Computed values

r²SCAN gives LaMgPdCu (space group R3m, no. 160) an incompressibility of 66 GPa. r²SCAN gives Ba12Pd6Sb (space group Im-3, no. 204) a magnetization of 0.014 T and a P(EF) of 2 %.